We ran DFT (r2SCAN) on an O atom (neighbours Ga at 1.89 Å (which has 4 O), Ga at 1.89 Å (4 O), Ga at 1.90 Å (3 O); 5.6 Å from the defect) at an O vacancy holding one H (charge 0; as H on metal; the missing O was bonded to 3 Ga; nearest metals Ga at 1.7 Å, Ga at 1.8 Å, Ga at 2.4 Å, Ga at 3.0 Å and Ga at 3.2 Å) in Ga2O3 in the amorphous state (remark: a learned potential made the glass; this form is never the stable one in HSE06) and found that its s contribution to the local spin moment in the PAW sphere is 0.012 electrons and its l = 1 projected spin population in the atom's PAW augmentation sphere is 0.111 electrons.